Computed values

Q: What does HSE06-D3(BJ) give for the band of the Si-O stretch of O bonded to Hf and Si (mixed with the symmetric Hf-O stretch of O bonded to Hf and Si; motion of the slab's own bonds; the higher in wavenumber of 2 such; one mode per cell) at the reacting site after the step (O)2HfCl2* + H2O → (O)2HfCl(OH)* + HCl (earlier: HfCl4 binds at O-H and loses Cl as HCl, then the grafted group loses Cl as HCl to another O-H) on a-SiO$_{2}$ terminated by OH at an areal density of 4.1 nm⁻² (1.5 nm² cell) (remark: such values missed their lab check in r2SCAN+rVV10; one small patch, and a learned potential made the glass; the product may have lower forms)?
A: The harmonic wavenumber is 1135 cm-1.

Task: estimate the rev-vdW-DF2 result for the band of the symmetric Ti-Cl stretch of Cl bonded to Rh and Ti (mixed with the Rh-Cl stretch of Cl bonded to Rh and Ti; one mode per cell) at the reacting site after the step TiCl4 → TiCl3* + Cl* on clean Rh(111) surface (1.0 nm² cell) (remark: such values missed their lab check in r2SCAN+rVV10; the product may have lower forms).
Answer: harmonic wavenumber 313 cm-1